First-principles data

compound, case, method, remark, Q_Bader of C (ground state) [e], "Bader charge on C in the core-hole state, including the charge of the hole [e]", "number of electrons gained by the adsorbate on core-hole formation from Bader analysis, which overestimates the charge transfer", difference between the highest and lowest initial-state C 1s shifts of like atoms [eV]
"hydroxylated α-cristobalite SiO2(101) (single silanols, 4.9 OH/nm²)", "C atom (in C6H20HfN3O3Sn; bonded to 3 H and N; C-N 1.47 Å; one of 2 alike) of the adsorbed product of the step Sn-O-H* + Hf(NMe2)4 → Sn-O-Hf(NMe2)3* + HNMe2 (earlier: SnCl4 binds at O-H and loses Cl as HCl, then H2O replaces the grafted group's Cl with OH, releasing HCl (three times)), coverage 0.61 per nm²", r2SCAN on r2SCAN+rVV10 geometries, the product may have lower forms, 0.38, -0.76, 0.08, 0.17